Computed values

Q: What does PBEsol on HSE06 geometries give for a defect pair of an Al substitutional on Ga and a Mg substitutional on Ga (Al_Ga–Mg_Ga) in gallium nitride (charge 0, spin 1/2, about C1 symmetry, nucleus: Ga with 4 N at 1.90 to 1.96 Å, 1.9 Å from the atom with the most spin) (remark: may not be the lowest state of this charge; not fully relaxed; the cell is far too small for this state; not a gapped ground state in this method)?
A: The ⁶⁹Ga quadrupole coupling constant is -12.1 MHz and the spin-up minus spin-down electron count in the atom's Voronoi cell is 0.000 electrons.